gas-phase dissociative ionization e⁻ + MoO2Et → Mo(O)Et⁺ (rearranged) + O + 2 e⁻; CCSD(T)//ωB97X-D3(BJ) (remark: not checked against measurements; some of this molecule's thresholds have a large triples correction; a ground state's spin is unsure); thermochemical threshold at 0 K 14.05 eV